Computed values

Task: estimate the rigid-ion Morse (force field) result for BaSrZr2O6 (R3m) (+0.75% biaxial strain in the (0001) plane) (remark: doubtful).
Answer: average volume per atom 14.7 Å3/atom

Task: estimate the GGA-PBE result for Zn2NiO3 (P-3m1) (on the lattice of Mn2NiO3).
Answer: elastic constant C44 50.99 GPa, maximum local spin moment 1.535 Bohr magnetons, VRH Poisson's ratio 0.340, longitudinal wave velocity of the polycrystalline aggregate 5.784 km/s, aggregate shear-wave velocity VS 2.850 km/s and Debye temperature from elastic constants 438.6 K

Q: What does GGA-PBEsol give for Fe3Pt2Pd3Mn4 (P2/m) (remark: not the ground state)?
A: The average nearest-neighbor distance at the 12-coordinate Mn site is 2.672 Å.

Task: estimate the GGA-PBE result for RuNbN2 (P3m1) (at 6 GPa).
Answer: average DOS within approximately ±0.2 eV of the Fermi level 0.385 states/eV per atom and average electron speed at the Fermi level 5.347 10⁵ m/s

Q: What does GGA-PBEsol give for SnMoO5 (Amm2) (at 5 GPa)?
A: The longest center-to-vertex distance in the Sn coordination polyhedron is 2.137 Å and the ΔV/V is -2.865 %.

Q: What does GGA-PBEsol give for PdCo2Ni (P2_1/m) (+1% biaxial strain in the (100) plane)?
A: The average DOS within approximately ±0.2 eV of the Fermi level is 0.996 states/eV per atom, the spin polarization P close to the Fermi level is -68.61 %, the maximum local spin moment is 1.748 Bohr magnetons, the E(ε) − E(0) is 2.807 meV atom⁻¹ and the mean in-plane stress (negative in compression) is 3.933 GPa.

Task: estimate the CHGNet 0.3.0+D3(BJ) (machine-learned potential) result for Li5HfP3 (C2/c) (-2.4% biaxial strain in the (001) plane).
Answer: average volume per atom 16.2 Å3/atom

Q: What does GGA-PBE give for NbVN2 (P3m1)?
A: The average DOS within approximately ±0.2 eV of the Fermi level is 0.391 states/eV per atom.